Computed values

With DFT (r2SCAN), we obtain for Al on Hf's site next to a vacancy of O in HfO2 (Pca21) (in its lowest form at each charge) (remark: the supercell may bias an open shell's anisotropy; not checked against measurements) a slope of the defect formation energy versus biaxial strain in the (001) plane (tensile positive) for charge state 0 of 75 meV/% and a ∂E_form/∂ε for [100] uniaxial loading with free lateral relaxation, tensile strain positive, charge 0 of 6 meV/%.
With DFT (r2SCAN), we obtain for an O atom (neighbours Ga at 1.81 Å (which has 4 O), Zn at 1.92 Å (4 O), Zn at 2.04 Å (5 O); 2.57 Å from the defect) at interstitial H (charge 0; as H on metal; nearest metals Zn at 1.7 Å, In at 2.2 Å, Ga at 2.7 Å, Ga at 3.1 Å and Ga at 3.2 Å) in amorphous form of InGaZnO₄ (remark: a learned potential made the glass; the structure isn't a minimum in HSE06; this form is never the stable one in HSE06) a ¹⁷O isotropic hyperfine coupling constant of -15.4 MHz, a principal value of A(¹⁷O) with the smallest magnitude of 7.6 MHz, an intermediate-magnitude principal component of the oxygen-17 hyperfine interaction of 7.8 MHz and a largest-magnitude principal component of the oxygen-17 hyperfine interaction of -61.7 MHz.
Calculations on the reaction Si-H* + SiCl4 → Si-Cl* + SiHCl3 on H-terminated Si(100)-(2×1), one H per surface dimer atom (1.18 nm² periodic slab model) with optB88-vdW//r2SCAN+rVV10 (remark: r2SCAN+rVV10 missed its lab check on barriers) yield an activation energy from the adsorbed state of 1.56 eV and an apparent barrier (transition state vs. separated reactants) of 1.13 eV.
With PBEsol on r2SCAN+rVV10 geometries, we obtain for Al in place of Hf at the 180° domain wall on (110) in polar orthorhombic (Pca21) HfO2 (with the tetragonal pattern reversed and the polar layers in register, charge -1, defect at (0, 0, 0) of the non-polar parent's cell, one defect per 73 Å² of wall, wall moving with oxygen crossing the cation plane) (remark: not checked against measurements; depends on the cell's width) an activation energy for motion of an equal area of pristine domain wall of 0.276 eV.
With r2SCAN+rVV10, we obtain for a shorted capacitor of polar (Pca21) Hf0.5Zr0.5O2 (001) between Mo(110) electrodes (8 cation planes thick, ordered alloy, bcc Mo strained to fit the film, abrupt single-domain model, polarization counted from cubic fluorite, with Ti in place of all the outermost cations at its top interface, polarized away from the top interface) (remark: the same calculation in HSE06 missed its lab check) an electron barrier Φ_e at the interface with negative bound polarization charge of 1.27 eV, an n-type Schottky barrier with polarisation pointing towards the interface of 1.50 eV, a hole barrier Φ_h at the interface with negative bound polarization charge of 3.34 eV and a depth of the valence-band maximum below the electrode Fermi level (P toward the interface) of 3.11 eV.
With LAK on r2SCAN geometries, we obtain for an O atom (bonded to 3 Ga; 3.14 Å from the defect) at an O vacancy (charge +2; the missing O was bonded to 1 In and 2 Ga; nearest metals Ga at 2.6 Å, In at 2.7 Å, Ga at 3.1 Å, Ga at 3.3 Å and Zn at 3.4 Å) in In-Ga-Zn oxide (amorphous, 1:4:1 metal atomic ratio) (remark: such values missed their lab check; a learned potential made the glass; includes a lasting rearrangement of the glass) a nuclear quadrupole coupling constant C_Q of ¹⁷O of 6.15 MHz.
With r2SCAN on r2SCAN+rVV10 geometries, we obtain for a Si atom (in Cl5Si2; bonded to 3 Cl and Si) of the adsorbed product of the step O-H* + Si2Cl6 → O-Si(SiCl3)Cl2* + HCl (SiCl3 = trichlorosilyl) on a-SiO₂ functionalized with OH at 4.1 groups/nm² (0.69 nm⁻² coverage) (remark: one small patch, and a learned potential made the glass; the surface is metastable, as it has a lower form; the product may have lower forms) a ground-state q_Bader(Si) of 2.07 e, a Si Bader charge (core-hole state, incl. hole charge) of 1.36 e and a change in adsorbate Bader electron population from the ground state to the core-hole state (overestimates electron transfer) of 0.08.
With ωB97X-D3(BJ), we obtain for gaseous HfH3(SH) (name: trihydrido(sulfanyl)hafnium) a Hirshfeld charge on Hf of 0.68 e, a Hirshfeld atomic charge of each terminal H bound to the Hf centre of -0.18 e and a net Hirshfeld charge on the hydrosulfide ligand of -0.12 e.
Calculations on the reaction SiF3* → SiF2* + F* on Si-terminated Mo3Si(110) with RPBE//rev-vdW-DF2 (remark: not checked against measurements) yield a reaction energy for separately adsorbed reactants and products of 0.32 eV.
With r2SCAN+rVV10, we obtain for a C atom (bonded to H, 2 C and Mg; one of 5 alike) of intact adsorbed MgCp2 on bare, unpassivated (110) NiAl (1.08 nm⁻² coverage) (remark: partly dissociated, with a bond stretched by over 18%) a C–H bond length of 1.08 Å, a smallest bond length d(C–C) of 1.41 Å, an upper end of the C–C bond-length range of 1.42 Å, a C–Mg bond length of 2.40 Å and a height above the topmost non-hydrogen atom of the adsorbate-free surface of 3.9 Å.
Calculations on a surface Al atom (bonded to 4 O, and to C of the adsorbate; 1.6 Å below the adsorbate-free surface's top heavy atom) beside intact adsorbed MgCp2 on amorphous Al2O3 with 7.2 OH per nm² (coverage 0.90 per nm²) with r2SCAN ΔSCF on r2SCAN+rVV10 geometries (remark: its lab check passed, but had no case like this; one small patch, and a learned potential made the glass; the surface is metastable, as it has a lower form; partly dissociated, with a bond stretched by over 18%; its calibration, in a metal, may not carry over; a bond of the surface opens) yield an Al 2p3/2 core-level binding energy (CLBE, from the surface's pre-adsorption vacuum level, aligned to one measured peak) of 79.32 eV.
With r2SCAN ΔSCF, we obtain for an O atom (bonded to 1 Ti at 1.95 Å and 2 Hf at 2.12 to 2.21 Å; 3.1 Å from the defect's centre; 2.1 Å into the monoclinic HfO2(010) from the electrode's outer plane) at C on N's site (in the electrode's outer plane) in a stack of (010)-oriented monoclinic HfO₂ between two (001)-oriented TiN electrodes with O added at an areal density of 3.7 nm⁻² (remark: atoms' shifts narrowly missed their lab check; one small model of the interface) a change in the same atom's O 1s binding energy on introducing the defect of -0.02 eV.